Computed values

1. CaK3HP2O8 (space group C2/m): a learned potential, harmonic, on a structure that the potential relaxed and DFT didn't lowest optical phonon at Γ (negative if imaginary) by a learned potential -733 cm⁻¹, highest phonon at Γ without the LO shift by a learned potential 1569 cm⁻¹, lowest phonon among the waves that double the cell (negative if imaginary) by a learned potential -681 cm⁻¹, most imaginary phonon (negative, or 0 if there is none) by a learned potential -733 cm⁻¹, top of the phonon spectrum by a learned potential 1575 cm⁻¹